- Ca₄I₅Cl₃ (space group Cm): HSE06+D3(BJ) computed band gap 4.83 eV
- IrTi (space group Cmmm), ε_biax = +1.5% in the (001) plane, all other strains zero: DFT-HSE06 computed band gap 0.00 eV; vs lab value: unstrained IrTi (phase not stated): band gap = 0 eV (a metal, no gap)
- Li2BaSrSb2 (space group P-4m2): DD-r²SCANH computed band gap 2.47 eV
- sphalerite ZnSe, [001] axis strained uniaxially by -3%: evGW0@PBEsol computed band gap 2.45 eV; vs lab value: unstrained ZnSe (F-43m): band gap = 2.69 eV
- AgCsO₂ (space group C2/c): DFT-r2SCAN computed band gap 1.56 eV
- Sn₂Cd₂S₃Se (space group Cm): vdW-DF3-opt1 computed band gap 0.00 eV
- PtAl3 (space group P-3m1): M06-SX computed band gap 0.00 eV
- Cd₂OS (space group P3m1), at 1 GPa: r²SCANh computed band gap 0.52 eV
- V₂CPb (space group P6₃/mmc), at the lattice parameters of V₂CSn: DFT-HSE06 computed band gap 0.00 eV
- K2ScSbTe3S (space group Pm): DFT-PBEsol computed band gap 1.41 eV
- In₂PN (space group P3m1): DFT-PBEsol computed band gap 0.00 eV
- BiCdKCl₆ (space group P312): DFT-HSE06 computed band gap 4.95 eV
- MnFeIr6Al4 (space group C2/m): HISS computed band gap 0.00 eV
- Ca2Mg3Zn (space group R-3m): DFT-HSE06 computed band gap 0.00 eV
- RbBrF6 (space group R-3m), +1.5% biaxial strain in the (10-10) plane: DFT-HSE06 computed band gap 5.36 eV
- Ca₅Se₄Te (space group Immm): DFT-HSE06 computed band gap 2.62 eV
- ScCaSe₂ (space group R3̄m): DFT-HSE06 computed band gap 0.00 eV
- Fe₂CaSi₂ (space group I4/mmm), [100] axis strained uniaxially by +1%: PBEsol+SOC computed band gap 0.00 eV
- Zn₂NiCoZr₂Sc₂ (space group I4mm), at 2 GPa: DFT-r2SCAN computed band gap 0.00 eV
- Al₄Ga₃InLa₂Ba₂ (space group I4mm): DFT-PBEsol computed band gap 0.00 eV
- CrInO₂ (space group R3̄m), +1.5% (112̄0) biaxial strain: PBEsol+SOC computed band gap 0.00 eV
- Sr₃BaO₄ (space group Pm3̄m), -2% (001) biaxial strain: HISS computed band gap 4.34 eV
- CdAgLaSb₂ (space group P3m1): DFT-HSE06 computed band gap 0.55 eV
- AuIrTi₄ (space group P4/mmm), at the lattice parameters of Ti₄IrCu: DFT-HSE06 computed band gap 0.00 eV
- La6IrO12 (space group R-3): DFT-HSE06 computed band gap 2.16 eV
- Ca₂Zn₂GeSn (space group P6̄m2): SCAN+rVV10 computed band gap 0.00 eV
- Ti₄SiSn (space group C2/m), at the lattice parameters of Ti₄AlSn: HSE12s computed band gap 0.00 eV
- CuSiPS (space group R3m), at the lattice parameters of CuSiAsS: SCAN computed band gap 0.40 eV
- Mg₄P₆Sb₁₂S (space group I4̄3m): r²SCAN+D4 computed band gap 0.00 eV
- Hf₂BaAs₂ (space group I4/mmm): DFT (LDA) computed band gap 0.00 eV
- TiCu3 (space group Pm-3m): DFT-PBEsol computed band gap 0.00 eV
- Sn₂Si₃C₄Ge (space group R3m), at 6 GPa: DFT-HSE06 computed band gap 0.00 eV